1. TiGe2O6(001) surface (C2, No. 5), thickness t = 11.7 Å: HSE06 hybrid DFT ionisation energy 9.5 eV
2. W2MoS4Se2, two-dimensional (2D) nanosheet: r2SCAN meta-GGA E_f -0.8 eV atom⁻¹
3. Fe2PtPd (I4/mmm): EAM (force field) average volume per atom 13 Å³/atom
4. ordered WSe1.5S0.5 (Cm, No. 8), two-dimensional (2D) nanosheet, 2-layer: DFT-LDA (remark: doubtful) ionisation energy 5.2 eV
5. Cd2SeTe (P3m1), (11-20) surface, 11.3 Å film: HSEsol calculated smallest valence-to-conduction band gap at the same k-point 1.936 eV
6. NbO (Pm-3m, No. 221): WC D(E) averaged from about 0.4 eV below to about 0.4 eV above EF 0.387 states/eV per atom
7. Ti3AlN4 (P-43m, No. 215): PET-MAD-S 1.6 (machine-learned potential) E_f -1.5 eV atom⁻¹
8. ordered AlAs0.125P0.375Sb0.5 (I-4m2, No. 119): DFT (PBE) average volume per atom 26 Å³/atom
9. NaNO2(010) surface (Imm2, No. 44), thickness t = 10.8 Å: HSE06@PBE ionisation energy 7.6 eV
10. K5AuAsP (P6_3mc, No. 186): DFT (PBEsol) average volume per atom 33 Å³/atom
11. AlVC2 (R3m), Ga substituting for Al, 1 in 7: PET-MAD-S 1.6 (machine-learned potential) substitutional energy 0.9 eV
12. L12 AgAu3 (Pm-3m, No. 221): WC D(E) averaged from about 0.4 eV below to about 0.4 eV above EF 0.267 states/eV per atom, G_Hill 37.18 GPa, Young's modulus (Voigt–Reuss–Hill average) 104.1 GPa, mixing energy relative to Au and Ag in the Fm-3m structure -43.57 meV atom⁻¹